DFT results

Al(110) surface carrying 17.8 adsorbed hydrogen atoms per nm², with no termination before adsorption, 0.90 nm² surface cell; r2SCAN+rVV10 (remark: a rebuilt layer, which a real surface needn't reach; from a provisional projection); initial mean ICOHP of intact Al–Al backbonds, surface Al later bonded to 4 added H: -2.26 eV; post-modification mean ICOHP of surviving Al-Al back bonds at surface Al bonded to 4 added H: -1.80 eV